{"formula": "ferroelectric orthorhombic HfO2", "case": "point defect Sc_{Hf}, charge 0, spin 1/2, about C1 symmetry, nucleus: O with 2 Hf at 2.02 to 2.11 Å and 1 Sc at 2.16 Å, 2.68 Å from the atom with the most spin", "xc": "r2SCAN on HSE06 geometries", "remark": "a lower, rearranged state exists; the electron may be partly the host's own; in a test radical the isotropic part was over 25% off the all-electron value", "¹⁷O isotropic hyperfine coupling constant [MHz]": -9.34, "¹⁷O anisotropic HFCC A_aniso (A∥ = A_iso + 2A_aniso) [MHz]": -10.8}
{"formula": "monoclinic ZrO2", "sg": "#14", "case": "Ga_{Zr}–N_{O} center, charge +1, spin 1/2, on the O site with 3 Zr at a mean 2.09 Å, about C1 symmetry, nucleus: O with 1 N at 1.38 Å and 3 Zr at 2.18 to 2.38 Å, 1.38 Å from the atom with the most spin", "xc": "DD-PBE0 on HSE06 geometries", "remark": "this charge is never the stable one", "¹⁷O isotropic hyperfine coupling constant [MHz]": -13.2, "¹⁷O anisotropic HFCC A_aniso (A∥ = A_iso + 2A_aniso) [MHz]": -27.4, "electric quadrupole interaction constant eQV_zz/h of O-17 [MHz]": -10.8, "N↑ − N↓ in the atom's Voronoi cell [electrons]": 0.148}
{"formula": "zircon (ZrSiO4)", "case": "La_{Zr}–La_{Zr} center, charge +2, spin 2, about C2 symmetry, nucleus: O with 1 Si at 1.65 Å and 1 Zr at 2.12 Å, with the most spin, mean of 2 alike", "xc": "hybrid DFT (HSE06)", "remark": "the defect's images may have set the spin's place", "¹⁷O isotropic hyperfine coupling constant [MHz]": -12.5, "¹⁷O anisotropic HFCC A_aniso (A∥ = A_iso + 2A_aniso) [MHz]": -24.1, "electric quadrupole interaction constant eQV_zz/h of O-17 [MHz]": -9.91, "η_EFG": 0.75, "N↑ − N↓ in the atom's Voronoi cell [electrons]": 0.591, "net s-electron spin within the atom's projector augmented-wave sphere [electrons]": 0.011}
{"formula": "MgO", "sg": "#225", "case": "Li_{Mg}–Vac_{O} center, charge 0, spin 1/2, about C4v symmetry, nucleus: O with 6 Mg at 2.09 to 2.13 Å, 3.67 Å from the atom with the most spin, mean of 4 alike", "xc": "PBEsol on HSE06 geometries", "¹⁷O isotropic hyperfine coupling constant [MHz]": -15.9, "¹⁷O anisotropic HFCC A_aniso (A∥ = A_iso + 2A_aniso) [MHz]": -2.68, "electric quadrupole interaction constant eQV_zz/h of O-17 [MHz]": -0.56, "N↑ − N↓ in the atom's Voronoi cell [electrons]": 0.019}
{"formula": "rutile GeO2", "sg": "#136", "case": "point defect Sc_{Ge}, charge 0, spin 1/2, about Cs symmetry, nucleus: O with 3 Ge at 1.87 to 1.92 Å, 2.55 Å from the atom with the most spin, mean of 2 alike", "xc": "PBEsol on HSE06 geometries", "¹⁷O isotropic hyperfine coupling constant [MHz]": -1.57, "¹⁷O anisotropic HFCC A_aniso (A∥ = A_iso + 2A_aniso) [MHz]": -6.56, "electric quadrupole interaction constant eQV_zz/h of O-17 [MHz]": 7.16, "N↑ − N↓ in the atom's Voronoi cell [electrons]": 0.038}
{"formula": "alpha-Al2O3", "sg": "R-3c", "case": "Hg on Al's site, charge +1, spin 1, about C3 symmetry, nucleus: O with 3 Al at 1.87 to 2.03 Å and 1 Hg at 2.17 Å, 2.17 Å from the atom with the most spin, mean of 3 alike", "xc": "hybrid DFT (HSE06)", "¹⁷O isotropic hyperfine coupling constant [MHz]": -22.5, "¹⁷O anisotropic HFCC A_aniso (A∥ = A_iso + 2A_aniso) [MHz]": -22.8, "electric quadrupole interaction constant eQV_zz/h of O-17 [MHz]": -4.87, "η_EFG": 0.63, "N↑ − N↓ in the atom's Voronoi cell [electrons]": 0.258, "net s-electron spin within the atom's projector augmented-wave sphere [electrons]": 0.007}
{"formula": "hexagonal La2O3", "sg": "P-3m1", "case": "Y on La's site next to interstitial O, charge -1, spin 1/2, about Cs symmetry, nucleus: O with 4 La at 2.28 to 2.44 Å and 1 O at 2.51 Å, 2.51 Å from the atom with the most spin", "xc": "hybrid DFT (HSE06)", "remark": "this charge is never the stable one", "¹⁷O isotropic hyperfine coupling constant [MHz]": -6.16, "¹⁷O anisotropic HFCC A_aniso (A∥ = A_iso + 2A_aniso) [MHz]": -4.29, "electric quadrupole interaction constant eQV_zz/h of O-17 [MHz]": 1.09, "η_EFG": 0.66, "N↑ − N↓ in the atom's Voronoi cell [electrons]": 0.022, "net s-electron spin within the atom's projector augmented-wave sphere [electrons]": 0.001}
{"formula": "rutile SnO2", "sg": "#136", "case": "Ta_{Sn}–Vac_{Sn} center, charge -2, spin 1/2, about C1 symmetry, nucleus: O with 2 Sn at 2.07 to 2.10 Å, with the most spin", "xc": "PBEsol on HSE06 geometries", "¹⁷O isotropic hyperfine coupling constant [MHz]": -23.0, "¹⁷O anisotropic HFCC A_aniso (A∥ = A_iso + 2A_aniso) [MHz]": -96.1, "electric quadrupole interaction constant eQV_zz/h of O-17 [MHz]": -8.53, "N↑ − N↓ in the atom's Voronoi cell [electrons]": 0.666}